p(2×1)-O/Mo(110) (0.5 ML, threefold hollow), C atom (in C2F3O2; bonded to 3 F and C) of reacted CF3COOH (split into C2F3O2 (on Mo) and H (on Mo)), coverage 0.89 per nm² by r2SCAN ΔSCF on r2SCAN+rVV10 geometries (remark: not checked against measurements; other products may be lower) -> chemical shift of the carbon 1s binding energy relative to C with 3 F and one C as neighbours in CF3COOH vapour after adding the work function of the surface without adsorbate -2.07 eV, initial-state contribution to the C 1s core-level shift relative to C bonded to 3 F and C in gas-phase CF3COOH (work function of the adsorbate-free surface added) 0.00 eV, C 1s binding-energy shift due to final-state screening (relative to C with bonds to 3 F and C in CF3COOH vapour, after adding the adsorbate-free surface's work function) -2.07 eV